[r²SCAN] Cu2 Ti1 Zn1 (F-43m): plasma frequency = 3.79 eV, RMS Fermi velocity = 4.04 ×10⁵ m/s, figure of merit ρ0λ = 14.7 ×10⁻¹⁶ Ω m²
[r²SCAN] Hf1 Ni2 Pt1 (Cmcm): plasma frequency = 2.40 eV, RMS Fermi velocity = 3.32 ×10⁵ m/s, figure of merit ρ0λ = 38.3 ×10⁻¹⁶ Ω m², minimum plasma frequency = 2.05 eV, max. plasma freq. = 2.82 eV, ρ0λ along the best axis = 22.1 ×10⁻¹⁶ Ω m²
[r²SCAN] Pt5 Sn2 (P4/mmm): plasma frequency = 2.97 eV, RMS Fermi velocity = 5.79 ×10⁵ m/s, figure of merit ρ0λ = 34.0 ×10⁻¹⁶ Ω m², minimum plasma frequency = 2.85 eV, max. plasma freq. = 3.20 eV, ρ0λ along the best axis = 33.8 ×10⁻¹⁶ Ω m²
[r²SCAN] AlB2-type ZrB2: plasma frequency = 4.56 eV, RMS Fermi velocity = 9.55 ×10⁵ m/s, figure of merit ρ0λ = 23.1 ×10⁻¹⁶ Ω m², minimum plasma frequency = 4.44 eV, max. plasma freq. = 4.61 eV, ρ0λ along the best axis = 22.5 ×10⁻¹⁶ Ω m²